Compound & Symmetry & System & Method & Remark & Result \\
\hline
Hf2 S3 Se1 & - & isolated sheet & DFT (r2SCAN) & - & length of lattice vector a 3.681 Å; unit-cell parameter b 12.74 Å; distance between the outermost atomic planes 3.094 Å \\
hexagonal Sb1 Sc1 & P6_3/mmc, No. 194 & - & OFR2 & - & density of states N(E) averaged over approximately EF ± 0.2 eV 0.182 states/eV per atom \\
monoclinic Hg1 Mg5 Rh1 & C2/m, No. 12 & - & hybrid DFT (HSE06) & - & calculated electronic band gap 0.00 eV \\
ZrNbTe4 & P-3m1 & neutral Te-on-Nb antisite, 24-atom cell, from the pure elements & PET-MAD-S 1.6 (machine-learned potential) & doubtful: it includes the strain energy of another functional's geometry & energy of formation 3.15 eV \\